DFT results

compound  functional  remark  log10(k1/s⁻¹), forward step, T = 200 °C  log10(k1/s⁻¹), forward step, T = 300 °C  log10(k1/s⁻¹), forward step, T = 400 °C  log10 of the reverse rate constant in s⁻¹ at 300 °C, per site at unit coverages
elementary step NbI3* + * → NbI2* + I* on NbSi2(10-12) with Si termination  harmonic transition-state theory on rev-vdW-DF2  this method missed its lab check on barriers; the surface itself rearranges  10.3  10.7  11.0  8.5